First-principles data

With r²SCAN, we obtain for CaNiIn₆ (space group P4/mmm, tetragonal) a spectral extent of optical hyperbolicity of 0.00 eV and an avg. Im ε_inter for λ from 800 to 2500 nm of 38.

Calculations on Zr₃NbRh₂ (space group P4/mmm, tetragonal) with r²SCAN yield a bulk modulus B of 156 GPa.

Calculations on Sc₁₁Sb₃O₂₄ (space group P1, triclinic) with r²SCAN yield an elastic constant C45 of 6.3 GPa, an elastic constant C46 of 6.7 GPa and an elastic constant C56 of 13.2 GPa.

With r2SCAN+U, we obtain for Mg₆NiCoO₈ (space group P4/mmm, tetragonal) an E_f of -2.60 eV atom⁻¹.

With r²SCAN, we obtain for Cs2Rb3AtO6 (space group C2/m) an E_f of -1.22 eV atom⁻¹.

Calculations on sodium orthothioborate (Na₃BS₃) (space group C2/c, monoclinic) with r2SCAN shifted to the HSE06 gap yield a refractive index at 589 nm normal to the ab plane of 1.84, a b-axis refractive index at 589 nm of 2.04 and a real part of the refractive index for E ∥ a at 589 nm of 2.06.

Calculations on Sr₂PdPtO₆ (space group R3̄, rhombohedral) with r²SCAN yield an O NQCC (absolute value) of 10.7 MHz and a position of the highest-frequency peak in the oxygen NQR spectrum of 3.11 MHz.

With r2SCAN+rVV10, we obtain for BiSb₃S₆ (space group P2₁/m, monoclinic) an occupation n_3p per S atom of 4.6 and a mean energy of the filled sulfur 3p states measured from the valence band edge of -2.71 eV.